1. TiSi2 (Fddd, #70), freestanding 2.98 nm thick membrane with (001) surface orientation, made, thickness of 14 atomic layers, lattice parameters ordered a < b < c: RPBE on rescaled r2SCAN geometries density of states at the Fermi level 0.423 states/(eV atom)
2. Ir (Fm-3m, #225), random substitution of iridium by silicon, 5.8 defects per 100 lattice sites: DFT-PBEsol density of states at the Fermi level 0.87 states/(eV atom)
3. Al3Sc (Pm-3m), free-standing 0.72 nm thick (110) film, 5 atomic layers, both faces Al-terminated, with 4.2 F atoms/nm² adsorbed in an ordered layer on the top face: DFT (r2SCAN) density of states at the Fermi level (per atom of the conductor) 0.445 states/(eV atom)
4. RuAl (Pm-3m), randomly placed Ru atoms on Al sites, 2.8 per 100 lattice sites, or 6% of the Al sites: LDA on PBEsol geometries (remark: run without spin, though such a defect may be magnetic) density of states at the Fermi level 0.91 states/(eV atom)
5. PtAl (P213, #198), free-standing [100] nanowire (d = 1.58 nm), modeled as a periodic Al33Pt33 cell of 66 atoms: PBEsol + non-self-consistent spin-orbit coupling on rescaled r2SCAN geometries density of states at the Fermi level 0.297 states/(eV atom)
6. Os (P63/mmc, #194), free-standing [0001] nanowire (d = 0.64 nm), 10 atoms per unit cell: PBEsol + non-self-consistent spin-orbit coupling on rescaled r2SCAN geometries (remark: functionals differ widely on its moments; run without spin, though it may be magnetic) density of states at the Fermi level 1.35 states/(eV atom)
7. NiSi2 (Fm-3m, #225), random substitution of silicon by nickel, c = 5.8/100 per lattice site, or 9% relative to Si sites only: DFT-PBEsol density of states at the Fermi level 0.28 states/(eV atom)
8. Rh (Fm-3m, #225), free-standing [111] nanowire (d = 0.43 nm), 7 atoms per unit cell: DFT (r2SCAN) (remark: magnetic here, unlike the bulk, perhaps spuriously; functionals differ widely on its moments) density of states at the Fermi level 1.19 states/(eV atom)
9. Ti (P63/mmc, #194), random distribution of interstitial nitrogen, 6.2 defects per 100 lattice sites: r2SCAN on PBEsol geometries density of states at the Fermi level 0.68 states/(eV atom)
10. Mo (Im-3m, #229), random distribution of interstitial oxygen, 12.0 defects per 100 lattice sites: r2SCAN on PBEsol geometries density of states at the Fermi level 0.61 states/(eV atom)
11. Cu (Fm-3m, #225), freestanding 0.62 nm thick membrane with (111) surface orientation, made, 3-layer slab: RPBE on rescaled r2SCAN geometries density of states at the Fermi level 0.355 states/(eV atom)
12. TiN (Fm-3m, #225), free-standing [110] nanowire (d = 1.21 nm), modeled as a periodic Ti18N18 cell of 36 atoms: PBEsol on rescaled r2SCAN geometries density of states at the Fermi level 0.382 states/(eV atom)
13. NiAl (Pm-3m, #221), randomly distributed Al vacancies, c = 6.1/100 per lattice site, or 12% relative to Al sites only: LDA on PBEsol geometries density of states at the Fermi level 0.48 states/(eV atom)
14. CuAl2 (I4/mcm, #140), free-standing [110] nanowire (d = 0.95 nm), modeled as a periodic Al28Cu14 cell of 42 atoms: PBEsol on rescaled r2SCAN geometries density of states at the Fermi level 0.351 states/(eV atom)
15. Mo5Si3 (I4/mcm, #140), random substitution of silicon by molybdenum, c = 6.2/100 per lattice site, or 17% relative to Si sites only: LDA on PBEsol geometries density of states at the Fermi level 0.66 states/(eV atom)
16. W (Im-3m, #229), random distribution of interstitial carbon, 3.0 defects per 100 lattice sites: LDA on PBEsol geometries density of states at the Fermi level 0.52 states/(eV atom)
17. TaP (I41md, #109), freestanding 0.5 nm thick membrane with (100) surface orientation, made, 3-layer slab: PBEsol on rescaled r2SCAN geometries density of states at the Fermi level 0.739 states/(eV atom)
18. RhSi (Pnma, #62), randomly distributed Rh vacancies, c = 3.0/100 per lattice site, or 6% relative to Rh sites only: r2SCAN on PBEsol geometries density of states at the Fermi level 0.30 states/(eV atom)
19. Ta2N (P-3m1, #164), random substitution of nitrogen by sulfur, c = 12.1/100 per lattice site, or 36% relative to N sites only: DFT-PBEsol density of states at the Fermi level 0.50 states/(eV atom)
20. CoSi2 (Fm-3m, #225), freestanding 0.61 nm thick membrane with (111) surface orientation, made, atomic layers: 6, termination: Si on Co (both surfaces), as-cut outer layer spacing: 0.77 Å, adsorbate: O (ordered, top surface), coverage: 8.2 atoms/nm²: DFT (r2SCAN) density of states at the Fermi level (per atom of the conductor) 0.553 states/(eV atom)
21. Co (P63/mmc, #194), free-standing [2-1-10] nanowire (d = 0.87 nm), 14 atoms per unit cell: RPBE on rescaled PBEsol geometries density of states at the Fermi level 1.13 states/(eV atom)
22. TaC (Fm-3m, #225), random substitution of carbon by nitrogen, c = 5.8/100 per lattice site, or 12% relative to C sites only: r2SCAN on PBEsol geometries density of states at the Fermi level 0.30 states/(eV atom)
23. Rh65B35 (amorphous), melt-and-quench method: r2SCAN on PBEsol geometries (remark: not fully relaxed; a learned potential made the glass) density of states at the Fermi level 0.77 states/(eV atom)
24. Ru80N20 (amorphous), melt-and-quench method: LDA on PBEsol geometries (remark: a learned potential made the glass) density of states at the Fermi level 0.87 states/(eV atom)
25. CoSi (P213, #198), freestanding 0.51 nm thick membrane with (111) surface orientation, made, 8 atomic planes, top and bottom surfaces differ, upper one terminated by Co and cut 0.71 Å above the nearest underlying Si plane: DFT (r2SCAN) (remark: a lower magnetic state may have been missed; magnetic here, unlike the bulk, perhaps spuriously; functionals differ widely on its moments) density of states at the Fermi level 0.199 states/(eV atom)
26. Ir80Al20 (amorphous), melt-and-quench method: LDA on PBEsol geometries (remark: a learned potential made the glass) density of states at the Fermi level 0.89 states/(eV atom)
27. TaN (P-6m2, #187), free-standing [0001] nanowire (d = 0.62 nm), modeled as a periodic Ta4N4 cell of 8 atoms: PBEsol on rescaled r2SCAN geometries (remark: partly reconstructed from the ideal cut) density of states at the Fermi level 0.265 states/(eV atom)
28. PtSi (Pnma, #62), randomly distributed Si vacancies, c = 3.0/100 per lattice site, or 6% relative to Si sites only: LDA on PBEsol geometries (remark: the perfect host distorts too) density of states at the Fermi level 0.24 states/(eV atom)
29. IrAl (Pm-3m), free-standing 1.05 nm thick (100) film, 7 atomic layers, both faces Al-terminated: PBEsol + non-self-consistent spin-orbit coupling on rescaled r2SCAN geometries (remark: run without spin, though it may be magnetic) density of states at the Fermi level 0.645 states/(eV atom)
30. Al (Fm-3m, #225), freestanding 0.69 nm thick membrane with (111) surface orientation, made, 3 atomic planes, ordered array of 7.3 N adatoms per nm² on the upper surface: DFT (r2SCAN) density of states at the Fermi level (per atom of the conductor) 0.345 states/(eV atom)
31. Al4Ca (I4/mmm, #139), random substitution of calcium by aluminum, c = 6.0/100 per lattice site, or 30% relative to Ca sites only: LDA on PBEsol geometries (remark: the lattice partly rebuilt itself on relaxing; a cell changed shape, which a film might not allow) density of states at the Fermi level 0.41 states/(eV atom)
32. HfSi (Pnma, #62), chemical (antisite) disorder, long-range order parameter S = 0.75, with 1 fully ordered and 0 fully disordered: DFT-PBEsol (remark: the lattice partly rebuilt itself on relaxing; a cell changed shape, which a film might not allow) density of states at the Fermi level 0.48 states/(eV atom), energy above the perfect crystal 0.338 eV/atom